DFT results

crystal, space group, case, theory, remark, result
"methylated amorphous SiO2 (a model of SiOCH), with 2.8 Si-CH3 and 1.4 OH per nm²", -, "reaction O-H* + SiH3Me → O-SiH2Me* + H2 (SiH3Me = methylsilane), 1.45 nm² cell", r²SCAN+rVV10, one patch of a glass that a learned potential made; the slab may have a lower form, H-H distance at the transition state (a bond that the reaction forms) 1.18 Å; Si-O distance at the transition state (a bond that the reaction forms) 1.93 Å; O-H distance at the transition state (a bond that the reaction breaks) 1.10 Å; Si-H distance at the transition state (a bond that the reaction breaks) 1.70 Å; lower bound on the transition state's imaginary frequency 1007 cm-1; zero-point correction to the transition-state energy (relative to the separated reactants) -0.05 eV
substitutional nitrogen impurity (N_O) in an amorphous oxide of In and Zn in the atomic ratio 1:1, -, "oxygen position formerly bound to zinc (1.95 Å) and indium (2.05, 2.11 Å), electron chemical potential at the CBM, atomic references ½N₂ and ½O₂", HISS, "a learned potential made the glass; not checked against measurements, and a related check on crystals missed; one site in one model", formation energy (charge +1) 5.01 eV; formation energy (charge -1) 3.94 eV
gas-phase reaction AlH2(MeCp) → AlH3 + cyclo[C(CH2)CHCHCHCH], -, -, rev-vdW-DF2//PBE0-D3(BJ), the same calculation in ωB97M-V missed its lab check, reaction enthalpy at 298 K 187.4 kJ/mol
O vacancy near the a-Al₂O₃/ZnO(11-20) interface, -, "0.5 Å into the amorphous Al2O3 from interface 1, total charge 0, reaction: the O vacancy + H2 → 2 H on its cations", HISS, one path at one site in one model; the products have a lower arrangement; not checked against measurements, energy of the final state relative to the neutral site alone and H2 in the gas -0.13 eV
Ti, P6₃/mmc, "randomly placed Si atoms on Ti sites, concentration of 6.2 per 100 host sites", DFT (PBEsol), -, typical distance from Si to the nearest Si 3.84 Å; typical distance from Si to the nearest Ti 2.71 Å; typical distance from Ti to the nearest Ti 2.77 Å
zirconium carbide ZrC, Fm-3m, "cleavage on the (211) plane, a cut that shares one atomic plane's atoms between the two sides, with C outermost on one side and Zr on the other", RPBE on rescaled r²SCAN geometries, "not checked against measurements; this cut was chosen for its relaxed work, and a flat one may break fewer bonds", "rigid work of separation (both faces together, unrelaxed) 8.08 J/m²; peak traction (in rigid separation, estimated at r2SCAN's peak opening) 47.5 GPa"
aqueous half-reaction [Ru(C2H3N3)(H2O)5]³⁺ + e⁻ ⇌ [Ru(C2H3N3)(H2O)5]²⁺, -, "ligand, in any protonation state: 1,2,4-triazole", ωB97M-V/SMD//B3LYP-D4 with 12 explicit outer waters, the method's mean absolute error on like measurements is 0.19 V, standard reduction potential vs SHE 0.37 V
gas-phase dissociative electron attachment e⁻ + SiHMeCl → SiMeCl + H⁻, -, -, PBE0-D3(BJ)//ωB97X-D3(BJ), not checked against measurements, thermochemical threshold energy at 0 K 1.92 eV
cleavage of adsorbed CH₂CHC into adsorbed CHCHC and one H adatom on the Si-terminated (021) face of TiSi₂ in the C49 structure (lattice constants ordered a < c < b), -, -, optB88-vdW//rev-vdW-DF2, the same calculation in rev-vdW-DF2 missed its lab check, activation barrier from the adsorbed reactant 0.99 eV
InGaZnO₄ in the amorphous phase, -, "Ga atom (neighbours O at 1.84, 1.85 and 1.87 Å; H at 1.57 Å; nearest metal Zn at 2.96 Å; 1.57 Å from the defect) at an O vacancy holding one H (charge +1; as H on metal; the missing O was bonded to 1 In, 1 Ga and 2 Zn; nearest metals Ga at 1.9 Å, In at 2.3 Å, Zn at 2.6 Å, Zn at 3.1 Å and In at 3.6 Å)", LAK on r²SCAN geometries, such values missed their lab check; a learned potential made the glass; includes a lasting rearrangement of the glass, quadrupole coupling C_Q of ⁷¹Ga -19.4 MHz; field-gradient asymmetry η 0.61
gaseous TaH2, -, -, ωB97M-V//PBE0-D3(BJ), -, ground-state spin multiplicity 4
step BF* + H* → HF* + B* on the (110) facet of Mo, -, -, r²SCAN+rVV10//rev-vdW-DF2, "the same calculation in rev-vdW-DF2 missed its lab check; only an estimate, as no saddle converged", activation barrier from the separately adsorbed reactants 2.69 eV
wurtzite AlN, P6₃mc, -, RPBE//rev-vdW-DF2, not checked against measurements, harmonic enthalpy of formation at 298 K (from solid Al and N2 gas at 1 bar) -1.193 eV/atom
LuAuSi, P-6m2, r2SCAN structure, r²SCAN with spin–orbit coupling, -, ballistic conductance per area (across the (0001) plane) 0.104 ×10¹⁵ S/m²; ballistic conductance per area (across the (10-10) plane) 0.108 ×10¹⁵ S/m²; ballistic conductance per area (across the (11-20) plane) 0.109 ×10¹⁵ S/m²; ballistic conductance per area (across the (10-11) plane) 0.114 ×10¹⁵ S/m²
CH₃C(CH₂)CH₃/NiAl(110) with mixed Al/Ni termination, -, -, rev-vdW-DF2, -, longest C-C bond length within the adsorbate 1.50 Å
molybdenum silicide MoSi₂, I4/mmm, Snᵢ diffusion, RPBE on r²SCAN geometries, "not checked against measurements; a lower, disordered structure isn't counted", migration barrier (within the (001) plane) 2.26 eV; upper bound on the migration barrier (in all three dimensions) 3.45 eV